Computed values

Compound  Space group  Functional  Remark  Result
ordered Pb2SnSe0.5S0.5Te2  No. 5  r2SCAN+rVV10  doubtful: the gap is so narrow that the bands may be inverted  harmonic average of the effective mass of holes over crystal directions 0.079 m₀
wolframite-type magnesium molybdate  -  r2SCAN  doubtful  harmonic average of the effective mass of holes over crystal directions 2.896 m₀
Ca1 O6 Pb1 S1  No. 149  PBEsol  doubtful  harmonic average of the effective mass of holes over crystal directions 4.408 m₀
Ag2 Na1 Te2 Tl1  No. 164  r2SCAN  doubtful  harmonic average of the effective mass of holes over crystal directions 0.603 m₀
ordered Mg0.2Cd0.8S  No. 119  WC  -  harmonic average of the effective mass of holes over crystal directions 0.390 m₀
Al1 Au1 Se2  No. 122  TASK  -  harmonic average of the effective mass of holes over crystal directions 0.490 m₀
Mg4TaVAs6  Cm  PBEsol  -  harmonic average of the effective mass of holes over crystal directions 0.495 m₀; GH 7.94 GPa; VRH-averaged elastic modulus E 22.60 GPa; VRH Poisson's ratio 0.423; polycrystalline longitudinal sound velocity 3.749 km/s
magnesium thiogallate  No. 111  PBEsol  doubtful  harmonic average of the effective mass of holes over crystal directions 1.027 m₀
Br6 Pd1 Sr1  No. 148  r2SCAN  doubtful: two programs disagree under PBEsol  harmonic average of the effective mass of holes over crystal directions 3.890 m₀
Bi1 Br4 Sb3 Te4  No. 8  r2SCAN+D4  -  harmonic average of the effective mass of holes over crystal directions 0.802 m₀
Ba2SrTl3S3Cl3  Cm  LDA  -  harmonic average of the effective mass of holes over crystal directions 0.752 m₀; ΔH_mix relative to SrTlSCl (R3m) and BaTlSCl (R3m) -1.182 meV/atom
ordered K0.25Rb0.75SrAs  No. 107  r2SCAN+SOC  -  harmonic average of the effective mass of holes over crystal directions 0.907 m₀